Computed values

Ti$_{2}$HfN$_{3}$ [C2/c] / RPBE / density of states N(E) averaged over approximately E$_{F}$ ± 0.4 eV: 0.435 states/eV per atom / energy relative to the ordered Immm structure: 1.562 meV per atom
Al3BSb4 [P-43m], -3% uniaxial strain along [001], other dimensions held / PBE / energy difference ΔE with respect to the unstrained lattice: 6.872 meV per atom / applied uniaxial stress (σ > 0 for tension): -2.755 GPa